Q: What does HSEsol give for cubic CaTiO3 [Pm-3m, cubic]?
A: The calculated minimum direct band gap is 3.845 eV.
When CaTiO3 (orthorhombic perovskite, Pnma) is measured, the smallest direct gap is 3.5 eV (Gamma-Gamma, approximate).

Task: estimate the DFT-PBEsol result for CdHgPBr [Pmm2, orthorhombic] (+1.5% axial strain in the [010] direction).
Answer: calculated minimum direct band gap 1.010 eV